1. Pd (Fm-3m): DFT-LDA density of states N(E) averaged over approximately E_F ± 0.2 eV 2.246 states/eV per atom, Fermi velocity averaged over the Fermi surface 2.815 10⁵ m/s